DFT results

Formula & Space group & Case & Functional & Result \\
\hline
La₂O₅Sr₂ & #64 & - & DD-r2SCANH with spin-orbit coupling & theoretical bandgap energy 5.88 eV \\
zircon lutetium orthovanadate & - & - & HSE06 hybrid DFT & formation energy -3.10 eV atom⁻¹ \\
Ca₂Fe₂GaLaO₈ & #6 & - & HSE06 hybrid DFT & atomic volume 12.2 Å³ per atom \\
Hf₅MoN₆ & #12 & dilute-limit Ru incorporation & r2SCAN meta-GGA & Ru solution enthalpy 0.66 eV; ruthenium solution energy E_sol at saturation 0.69 eV; Ru impurity relaxation volume Ω_rel 3.0 Å3 \\